Computed values

Crystal  Case  Theory  Remark  Free energy of adsorption with harmonic vibrational contributions at 200 °C and 10 Pa [eV]  Free energy of adsorption with harmonic vibrational contributions at 300 °C and 10 Pa [eV]  Free energy of adsorption with harmonic vibrational contributions at 400 °C and 10 Pa [eV]
Al(CH2CHCH2)(C2H5)2 adsorbed on Al/Rh-terminated RhAl(110)  -  r2SCAN+rVV10//rev-vdW-DF2  the same calculation in rev-vdW-DF2 missed its lab check on binding energies  -1.15  -0.83  -0.51
BH2Cl/Rh(211)  -  optB88-vdW//rev-vdW-DF2  the same calculation in rev-vdW-DF2 missed its lab check on binding energies  -1.12  -0.86  -0.60
SiH3Cl/Ir(111)  -  r2SCAN+rVV10//rev-vdW-DF2  the same calculation in rev-vdW-DF2 missed its lab check on binding energies; some starts fell apart, so it may be short-lived  0.52  0.73  0.95
CH3NH2 adsorbed on Si-terminated hexagonal MoSi2(10-11)  -  rev-vdW-DF2  this method missed its lab check on binding energies  0.02  0.27  0.52
HI/γ-TiAl(110) (Al-terminated)  -  optB88-vdW//rev-vdW-DF2  the same calculation in rev-vdW-DF2 missed its lab check on binding energies  0.71  0.91  1.12
H2O on the Si-terminated C49-TiSi2(021) surface (a < c < b)  -  optB88-vdW//rev-vdW-DF2  the same calculation in rev-vdW-DF2 missed its lab check on binding energies  0.69  0.90  1.11
Sc(Me-amd)Cp2 adsorbed on Al/Sc-terminated Al3Sc(111)  Me-amd: N,N'-dimethylacetamidinate  rev-vdW-DF2  this method missed its lab check on binding energies  0.28  0.59  0.89
SiCl3N(C(CH3)(NCH(CH3)2))(CH(CH3)2) on a NiSi(111) surface with Ni and Si atoms in its terminating layer  -  r2SCAN+rVV10//rev-vdW-DF2  the same calculation in rev-vdW-DF2 missed its lab check on binding energies; a lower, chelated state may have been missed  0.34  0.67  0.99